Calculated properties

Q: What does RPBE give for bcc Mo Σ5 (310)[001] symmetrical tilt grain boundary with Rh impurity (solute concentration at the boundary of 1 atom/0.78 nm²) (remark: only its sign in r2SCAN was checked against measurements)?
A: The Rice-Wang change in work of separation per solute atom, solute left in its as-cleaved position (negative if embrittling) is -0.62 eV.

Q: What does PBEsol give for copper segregated at the Ir(111)∥Ti(0001) coincidence interface (1 solute per 1.02 nm², 16:13 surface unit cell match, twist angle 13.9°, Ti strain 2.7% and 2.7%) (remark: the same calculation in r2SCAN missed its lab check; an idealized interface, with no sites tried inside the Ti; the interface's composition is only metastable; a lower structure may exist; the conductor would break within itself first)?
A: The Rice-Wang ΔW_sep per solute, solute retained on the cleaved Ti surface (< 0 embrittling) is -0.01 eV.

Q: What does RPBE+D4 give for Al at the coincidence interface of Rh(111) with two sheets of graphene (one solute in every 0.81 nm², 13:16 surface cells coincident, 13.9° twist, graphene lattice strained by -1.6% and -1.6%) (remark: the same calculation in r2SCAN missed its lab check; an idealized interface, with no sites tried inside the graphene; its dispersion energy is unsure; its electronic state is unsure)?
A: The Rice-Wang ΔW_sep per solute, solute retained on the cleaved Rh surface (< 0 embrittling) is -0.09 eV.

Q: What does PBEsol give for interstitial N at the coincidence interface of tetragonal MoSi2(110) with N-terminated WC-type TaN(0001) (solute coverage 1 atom per 0.71 nm², 4:9 coincidence cell, 0.1° rotation, TaN strained 2.8% and 2.5%) (remark: the same calculation in r2SCAN missed its lab check; an idealized interface, with no sites tried inside the TaN; the fracture surfaces are metastable)?
A: The Δ(2γ_int) per solute atom in the Rice-Wang model, solute on the MoSi2 fracture surface (negative = embrittling) is -1.47 eV.

Q: What does PBEsol give for Zr at the Σ13 (31-40)[0001] symmetric tilt grain boundary in hcp Ru (one solute atom per 0.83 nm²) (remark: only its sign in r2SCAN was checked against measurements)?
A: The change in ideal work of separation per segregant atom, Rice-Wang thermodynamic model, segregant at its most favourable site on either fracture surface (negative if embrittling) is -0.26 eV.

Task: estimate the PBEsol result for substitutional Ni on the Ir site at the Σ3 (111)[1-10] symmetric tilt grain boundary of CsCl-type IrAl (solute concentration at the boundary of 1 atom/0.62 nm²) (remark: not checked against measurements; the fracture surfaces are metastable).
Answer: change in ideal work of separation per segregant atom, Rice-Wang thermodynamic model, segregant at its most favourable site on either fracture surface (negative if embrittling) -0.82 eV

Q: What does RPBE give for F solute atom at the Σ3 (111) symmetric tilt grain boundary about [1-10] in fcc Al (solute concentration at the boundary of 1 atom/0.83 nm²) (remark: only its sign in r2SCAN was checked against measurements)?
A: The Rice-Wang change in work of separation per solute atom, solute left in its as-cleaved position (negative if embrittling) is -1.31 eV.

Q: What does r2SCAN give for Nb at the coincidence interface of Cu(111) with N-terminated WC-type TaN(0001) (one solute atom per 0.66 nm², matched at 4:3 surface cells, rotated by 30°, TaN strained by -0.6% and -0.6%) (remark: this method missed its lab check; an idealized interface, with no sites tried inside the TaN; may depend strongly on the coverage; the two sides sheared, so it depends on the coverage; the fracture surfaces are metastable)?
A: The Rice-Wang ΔW_sep per solute, solute retained on the cleaved Cu surface (< 0 embrittling) is 2.91 eV and the change in ideal work of separation per area, solute remaining on the Cu surface is 0.70 J m⁻².

Q: What does PBEsol give for Zr solute atom at the Σ3 (112) symmetric tilt grain boundary about [1-10] in fcc Rh (solute concentration at the boundary of 1 atom/0.71 nm²) (remark: only its sign in r2SCAN was checked against measurements)?
A: The change in ideal work of separation per segregant atom, Rice-Wang thermodynamic model, segregant at its most favourable site on either fracture surface (negative if embrittling) is -0.20 eV.

Q: What does PBEsol give for copper substituted for molybdenum at the (114)[1-10] symmetrical tilt grain boundary in C11b-structured MoSi2 (solute concentration at the boundary of 1 atom/0.81 nm²) (remark: not checked against measurements; the fracture surfaces are metastable)?
A: The change in ideal work of separation per segregant atom, Rice-Wang thermodynamic model, segregant at its most favourable site on either fracture surface (negative if embrittling) is -1.70 eV.

Q: What does PBEsol give for Al substituting for Ni at the Σ3 (111)[1-10] symmetric tilt boundary in fluorite NiSi2 (solute concentration at the boundary of 1 atom/0.88 nm²) (remark: not checked against measurements; a lower, rearranged form isn't counted)?
A: The change in ideal work of separation per segregant atom, Rice-Wang thermodynamic model, segregant at its most favourable site on either fracture surface (negative if embrittling) is 0.87 eV.

Q: What does r2SCAN+rVV10 give for Mn at the coincidence interface of Ir(111) with two sheets of graphene (one solute atom per 0.83 nm², matched at 13:16 surface cells, rotated by 13.9°, graphene strained by -0.5% and -0.5%) (remark: the same calculation in r2SCAN missed its lab check; an idealized interface, with no sites tried inside the graphene)?
A: The Rice-Wang strengthening potency per solute atom for solute remaining on graphene after fracture (negative for an embrittler) is 4.23 eV and the per-area change in the work of separation for a solute on the graphene fracture surface is 0.82 J m⁻².

Q: What does RPBE+D4 give for Mn at the coincidence interface of Cu(111) with two sheets of 2H-MoS2 (solute coverage 1 atom per 1.04 nm², 19:12 coincidence cell, 6.6° rotation, MoS2 strained -0.2% and -0.2%) (remark: the same calculation in r2SCAN missed its lab check; an idealized interface, with no sites tried inside the MoS2)?
A: The Rice-Wang ΔW_sep per solute, solute retained on the cleaved Cu surface (< 0 embrittling) is -0.10 eV.

Q: What does PBEsol give for Si substituting for Al at the coincidence interface of Al-terminated θ-CuAl2(001) with Ta-terminated WC-type TaN(0001) (one solute atom per 1.08 nm², matched at 3:15 surface cells, rotated by 15°, TaN strained by 0.1% and -3.7%) (remark: the same calculation in r2SCAN missed its lab check; an idealized interface, with no sites tried inside the TaN; may depend strongly on the coverage; the conductor would break within itself first; the fracture surfaces are metastable)?
A: The Δ(2γ_int) per solute atom in the Rice-Wang model, solute on the TaN fracture surface (negative = embrittling) is -0.30 eV.

Q: What does PBEsol give for Co_Al substitutional defect at the coincidence-site interface of RuAl(110) and TiN(111) with N termination of TiN (solute coverage 1 atom per 1.64 nm², 13:21 coincidence cell, 11.3° rotation, TiN strained 1.7% and -1.2%) (remark: the same calculation in r2SCAN missed its lab check; an idealized interface, with no sites tried inside the TiN)?
A: The Δ(2γ_int) per solute atom in the Rice-Wang model, solute on the RuAl fracture surface (negative = embrittling) is 0.15 eV.

Q: What does r2SCAN give for cobalt segregated at the Cu(111)∥Mo(110) coincidence interface (1 solute per 1.11 nm², 10:8 surface unit cell match, twist angle 5.3°, Mo strain 0.3% and -1.7%) (remark: this method missed its lab check; an idealized interface, with no sites tried inside the Mo; the conductor would break within itself first)?
A: The Rice-Wang ΔW_sep per solute, solute retained on the cleaved Mo surface (< 0 embrittling) is 0.40 eV and the change in ideal work of separation per area, solute remaining on the Mo surface is 0.06 J m⁻².